First-principles data

Compound; Symmetry; Case; Theory; Remark; Result
aqueous Si–Si bond cleavage in SiH2(OH)-SiH3 (a cluster model of silicon) by H2O with the assistance of H3PO4; -; adduct-free direct pathway, 1 M etchant, 3 added explicit waters; ωB97M-V/SMD//B3LYP-D4; this method missed its lab check; "electronic energy of the reactant complex relative to the separated reactants -38.8 kJ/mol; electronic energy of the transition state relative to the separated reactants (Si-O forms, Si-Si breaks and 3 H transfers) 56.3 kJ/mol; electronic energy of the product complex relative to the separated reactants -132.9 kJ/mol"
ordered Hf0.5Zr0.5O2; Pc, no. 7; hydrogen-tungsten pair (H(i)–W(Hf)), total magnetization (μB): 2 for q = -1, 1 for q = -2, metastable minimum for q = -2; DD-r²SCAN; "the host also self-traps holes; such values missed their lab check"; vertical emission energy if radiative (hole capture at charge -2) 3.94 eV
hexagonal 2H-MoS2 (P63/mmc) with Mo sites 3.12% occupied by Re (5.8×10²⁰ dopants/cm³); -; bulk layered crystal, ordered array of neutral dopants, lattice fixed at undoped r2SCAN+rVV10, site symmetry -6m2; r²SCAN+rVV10; not checked against measurements; "mean nearest-neighbor distance of Re 2.385 Å; displacement of Re from the lattice site 0.00 Å; mean nearest-neighbor distance of the replaced atom in the undoped host 2.405 Å"
amorphous indium gallium oxide with an atomic In:Ga ratio of 1:5; -; "O atom (bonded to 1 In and 2 Ga; 3.74 Å from the defect) at an O vacancy (charge 0; the missing O was bonded to 3 Ga; nearest metals Ga at 1.5 Å, Ga at 1.5 Å, Ga at 3.4 Å, Ga at 3.7 Å and Ga at 3.7 Å)"; r2SCAN; "not checked against measurements; a learned potential made the glass; includes a lasting rearrangement of the glass; with the core hole its sign may differ"; "initial-state O 1s binding-energy shift (relative to its element's mean in the defect-free film) 0.34 eV; initial-state O 1s binding-energy shift (relative to the same atom without the defect) 0.74 eV"